We ran transition-state theory on RPBE with r²SCAN+rVV10's prefactor on a single Cr adatom at a close-packed step of Pt(100) (remark: the same calculation in r2SCAN+rVV10 missed its lab check on barriers) and found that its single-path hop rate of a step-attached adatom along the step foot at 25 °C is 270 s⁻¹, its single-path hop rate of a step-attached adatom along the step foot at 100 °C is 32000 s⁻¹, its single-path hop rate of a step-attached adatom along the step foot at 250 °C is 7.2e+06 s⁻¹ and its single-path hop rate of a step-attached adatom along the step foot at 400 °C is 1.5e+08 s⁻¹.